Within r2SCAN+rVV10, the band of the symmetric Si-Cl stretch of Cl bonded to Si (one mode per cell) at the reacting site after the step O-H* + Si2Cl6 → O-Si(SiCl3)Cl2* + HCl (SiCl3 = trichlorosilyl) on amorphous SiO2 surface model (OH coverage = 4.1 nm⁻²) (computational cell 1.5 nm² in area) (remark: one small patch, and a learned potential made the glass; the product may have lower forms) is found to have a mean bond distance of the stretching bonds of 2.039 Å and a longitudinal Cartesian force constant between the bonded atoms of 15.4 eV/Å².